Formula & Symmetry & Case & Functional & Remark & Result \\
\hline
SnLi2MgTe4 & I-4 & 1 GPa & PET-OMAD-S (machine-learned potential) & - & lowest optical phonon frequency at Γ (imaginary shown as negative) 33.85 cm⁻¹ \\
BiZn3I3 & Pm & - & PBEsol & without LO-TO splitting & highest-frequency Γ mode without LO–TO splitting 213 cm⁻¹ \\
GaLa2Si2 & Immm & - & PBEsol+D3(BJ) & doubtful: it includes the strain energy of another functional's geometry & formation energy -0.69 eV atom⁻¹ \\
Al2Sc2InYN6 & Cm & - & PBEsol & - & static dielectric constant ε0 42.5 \\
InGa2AlPN3 & Pmm2 & - & HSE06 & - & computed bandgap energy 0.27 eV \\
Rh4TiZrHf6 & I4mm & - & PBEsol & - & DOS near EF (about ±0.4 eV) 0.781 states/eV per atom; arithmetic mean of the Voigt and Reuss shear moduli 65.17 GPa; VRH Young's modulus 172.1 GPa; highest Γ-point phonon frequency of the simulation cell 235.6 cm⁻¹; E_mix (ref. Hf3ZrRh2 and Hf3TiRh2, both P4mm) 6.477 meV atom⁻¹; polycrystalline Poisson's ratio ν (Hill average) 0.320 \\
Ga2Al3PBi4 & R3m & in the Ga2Al3PSb4 lattice & HSE06 & - & computed bandgap energy 0.00 eV \\
scheelite-type ScVO4 & I41/a & - & LDA & - & static dielectric constant ε0 21.9 \\